Calculated properties

We ran rev-vdW-DF2 on the reaction Ni(CH3N(CH3)CH2CHN(CH3)CH3)Cl2* → NiCl2* + CH3N(CH3)CH2CHN(CH3)CH3* on Ni-terminated δ-Ni2Si(100) (axes b < a < c) and found that its TS Ni···N distance (bond cleavage) is 2.81 Å, its magnitude of the imaginary frequency at the transition state in the rigid-slab approximation is 39 1/cm, its Q_ads^TS (Bader, net) is -0.79 e and its ΔZPE‡ (forward) is -0.03 eV.